Calculated properties

* In3ZnLa4 (P4/mmm): r²SCAN real dielectric function ε1(633 nm) -1.2, imaginary part of the dielectric constant at a wavelength of 633 nm 25
* Ca3Pd9B2Bi (P-3m1): r²SCAN avg. Bader charge (Ca) 1.42 e, avg. Bader charge (Pd) -0.48 e, avg. Bader charge (B) 0.17 e, avg. Bader charge (Bi) -0.28 e